Simulation summary

We ran HISS+SOC on the (11-20) surface plane of ZrAl<sub>2</sub>PbO<sub>6</sub> (P-3m1, no. 164) (t<sub>film</sub> = 6.9 Å) and found that its theoretical band gap is 3.2 eV.
When the (100) surface of Ta3Mo (Pmma) (6.9 Å film) is calculated with HSE, the theoretical band gap is 0.0 eV.
We ran r²SCAN on the (110) surface of WPd8 (I4/mmm) (5.8 Å film) and found that its theoretical band gap is 0.0 eV.
We ran HSE on HfZrTi2O8 (I-4) and found that its theoretical band gap is 4.9 eV.